First-principles data

ZnSeF (C2) by DFT-HSE06 => V/N 22.8 Å3/atom
K2MgSnTe4 (I-42m) by SOGGA (remark: doubtful) => average high-frequency dielectric constant 7.960, orientationally averaged refractive index in the long-wavelength limit 2.821
Ga$_3$AlN$_2$Sb$_2$ (P1), neutral N vacancy (V$_{\mathrm{N}}$) (site 2 of 4), 32-site supercell, all Δμ = 0 relative to the elemental phases by SCAN+rVV10 (remark: doubtful: it includes the strain energy of another functional's geometry) => defect formation energy 1.80 eV
Ca$_3$Ni$_7$Si$_2$ (R$\bar{3}$m) by MACE-MPA-0 (machine-learned potential) => bulk modulus B$_0$ 88 GPa
Y$_8$Ru (P$\bar{6}$2m), neutral interstitial B atom (B$_{\mathrm{i}}$), 27 atoms per supercell by SCAN+rVV10 => DOS near E$_F$ (about ±0.4 eV) 1.180 states/eV per atom
Ta2Se3 (P21/m), (110) surface, 5.9 Å film by DFT (LDA) (remark: doubtful: it includes the strain energy of another functional's geometry) => specific surface energy 0.64 J/m2
Ti$_2$NbCN$_2$ (I4mm) by DFT-PBEsol (remark: without LO-TO splitting) => highest Γ-point phonon frequency 669 cm⁻¹
PdAuNiSn$_2$ (P3m1), substitutional Sb impurity at the Sn site (Sb$_{\mathrm{Sn}}$) (next to 3 Ni and 3 Pd), substituted fraction x = 1/12 by rMS-RPBEl => DOS near E$_F$ (about ±0.4 eV) 0.381 states/eV per atom